Simulation summary

Compound  System  Theory  Ta-F distance [angstrom]  Bond length R(Ta–O<sub>oxo</sub>) [angstrom]  Bond length R(Ta–OH) [angstrom]  Distance between tantalum and the coordinated water oxygen [angstrom]
aqueous species TaOF<sub>2</sub>(OH)<sub>2</sub>(H<sub>2</sub>O)⁻  singlet state, distorted octahedral geometry  B3LYP-D4/C-PCM with no outer waters  1.996  1.772  1.990  2.440